Simulation summary

1. monoclinic HfO2, Sr_{Hf}-C_{O} complex, net charge +2, at the O lattice position having 3 Hf atoms 2.04 to 2.14 Å away: r²SCAN Bader charge of Hf (one atom 3.9 Å from the defect's centre) 2.60 e, Bader charge of O (mean over 2 atoms 4.0 Å from the defect's centre) -1.29 e, Bader charge of O (one atom 4.6 Å from the defect's centre) -1.35 e, Bader charge of O (one atom 5.8 Å from the defect's centre) -1.33 e